Simulation summary

a freestanding HfO2 membrane with (100) faces and 6 cation layers, derived from the polar oIII polymorph (Pca2_1) (polar c axis, coverage of 1 H2O per 25 Å² on each face) was studied in r2SCAN+rVV10 (remark: not checked against measurements), where its ΔE vs. bulk m-phase (P21/c) and free H2O at 0 K equals 201.7 meV per cation and its energy of the uncleaved crystal above the bulk monoclinic phase (space group P21/c) equals 44.8 meV per cation.